Calculated properties

PW91 run on wurtzite zinc(II) sulfide, starting prototype: wurtzite finished: ΔE relative to the ZB phase = 3.10 meV atom⁻¹
PET-OMAD-S (machine-learned potential) run on mercuric sulfide (HgS) [P63/mmc, No. 194] finished: ΔE relative to the ZB phase = 207.2 meV atom⁻¹